crystal, symmetry, system, method, remark, result
monoclinic hafnia, -, "complex of a S dopant on an O site and a S dopant on an O site (S_O–S_O), charge -1, spin 1/2, on the O site with 3 Hf at a mean 2.08 Å and the O site with 3 Hf at a mean 2.08 Å, about C1 symmetry, nucleus: S with 4 Hf at 2.43 to 2.89 Å and 4 O at 2.65 to 2.74 Å, part of the defect, 2.45 Å from the atom with the most spin", HSE06 hybrid DFT, "the sign means little, as η is near 1", CQ(³³S) 8.35 MHz; asymmetry parameter of the electric-field-gradient (EFG) tensor 0.92
alpha-quartz silicon dioxide, -, "complex of a B dopant on a Si site and a S dopant on an O site (B_Si–S_O), charge +2, spin 1/2, about C1 symmetry, nucleus: S with 1 O at 1.58 Å and 1 Si at 2.36 Å, part of the defect and with the most spin", HSE06 hybrid DFT, "the sign means little, as η is near 1", CQ(³³S) -36.4 MHz; asymmetry parameter of the electric-field-gradient (EFG) tensor 0.99
wurtzite ZnO, P63mc, "N on O's site next to S on O's site, charge 0, spin 1/2, about Cs symmetry, nucleus: S with 4 Zn at 2.25 to 2.29 Å, part of the defect, 3.15 Å from the atom with the most spin", DD-PBE0 on HSE06 geometries, -, CQ(³³S) -6.88 MHz; N↑ − N↓ in the atom's Voronoi cell 0.109 electrons
zinc-blende gallium(III) arsenide, "F-43m, No. 216", "complex of an O dopant on an As site and a S dopant on an As site (O_As–S_As), charge +1, spin 1/2, about Cs symmetry, nucleus: S with 4 Ga at 2.44 to 2.50 Å, part of the defect, 2.5 Å from the atom with the most spin", PBEsol on HSE06 geometries, this charge is never the stable one, CQ(³³S) 2.29 MHz; N↑ − N↓ in the atom's Voronoi cell 0.057 electrons
wurtzite aluminum nitride, "P63mc, No. 186", "complex of a Li dopant on an Al site and a S dopant on a N site (Li_Al–S_N), charge 0, spin 1/2, about Cs symmetry, nucleus: S with 1 Li at 2.17 Å and 3 Al at 2.19 to 2.26 Å, part of the defect, 3.12 Å from the atom with the most spin", r2SCAN on HSE06 geometries, -, CQ(³³S) 6.32 MHz; N↑ − N↓ in the atom's Voronoi cell 0.042 electrons
wurtzite gallium(III) nitride, -, "complex of a S dopant on a N site and a Ga-site vacancy (S_N–V_Ga), charge +1, spin 3/2, about C3v symmetry, nucleus: S with 3 Ga at 2.29 Å, part of the defect, 3.04 Å from the atom with the most spin", r2SCAN on HSE06 geometries, the ground state is unsure, CQ(³³S) -0.66 MHz; N↑ − N↓ in the atom's Voronoi cell 0.117 electrons
diamond-cubic germanium, -, "complex of a substitutional S dopant and an O interstitial defect (S_Ge–O_i), at the measured lattice, charge +1, spin 1/2, about C1 symmetry, nucleus: S with 3 Ge at 2.34 to 2.47 Å, part of the defect, 2.88 Å from the atom with the most spin", DD-PBE0 on HSE06 geometries, -, CQ(³³S) 13.5 MHz; N↑ − N↓ in the atom's Voronoi cell 0.072 electrons
zinc-blende indium(III) phosphide, -, "complex of a S dopant on a P site and an In-site vacancy (S_P–V_In), charge 0, spin 1, about Cs symmetry, nucleus: S with 3 In at 2.54 to 2.55 Å, part of the defect, 4.33 Å from the atom with the most spin", PBEsol on HSE06 geometries, the ground state is unsure, CQ(³³S) 15.6 MHz; N↑ − N↓ in the atom's Voronoi cell 0.014 electrons
diamond cubic Si, Fd-3m, "S on Si's site next to interstitial H, charge 0, spin 1/2, about C3v symmetry, nucleus: S with 3 Si at 2.33 to 2.34 Å, part of the defect, 2.33 Å from the atom with the most spin", DD-PBE0 on HSE06 geometries, the cell is far too small for this state, CQ(³³S) 23.5 MHz; N↑ − N↓ in the atom's Voronoi cell 0.043 electrons